Compound	Space group	Theory	Computed E_gap [eV]
Mg2PbCl6	P-31m, #162	PBEsol	4.1